formula, symmetry, case, method, remark, result
GaS, -, atomically thin sheet, PET-OMat-S+D3(BJ) (machine-learned potential), without LO-TO splitting, top optical phonon 354 cm-1
rhombohedral Al₄TeSe₂S, R3m, -, DFT-LDA, without LO-TO splitting, top optical phonon 466 cm-1
AgAlTi2O6, P4/mmm, -, SevenNet-0 (machine-learned potential), -, lowest optical phonon at the zone centre (negative if imaginary) -315.2 cm⁻¹
WMoSe2Te2, P-6m2, -, MACE-MPA-0+D3(BJ) (machine-learned potential), without LO-TO splitting, top optical phonon 277 cm-1
RbFeTa2O7, Pmc21, -, PBE+U, -, net moment 0.00 μB/atom
Si5C3Ge2, I-4m2, at 4.5 GPa, DFT (PBE), -, calculated band gap 0.00 eV
Ge₄NF₄Cl, -, atomically thin sheet, DFT (PBEsol), doubtful, ionization energy 5.30 eV
hexagonal Ru₂PdNiSi₂, P-6m2, -, DFT-LDA, -, density of states within about 0.2 eV of the Fermi level 0.725 states/eV per atom
orthorhombic Fe₃NiB₂, Cmcm, +1% isotropic strain within the (001) plane, DFT (PBEsol), -, volume 8.7 Å³/atom
K2PtBr4, P4/mmm, -, PET-OMat-S (machine-learned potential), -, volume 36.2 Å³/atom
Li2TaSbO6, R3, -, DFT (PBE), -, hole mass (harmonic mean over directions) 3.876 m_e
Pb₂SSe, -, "atomically thin sheet, uniaxial Δa/a0 = +4% at fixed transverse dimensions, with a the shortest lattice vector", HSEsol, -, calculated band gap 1.60 eV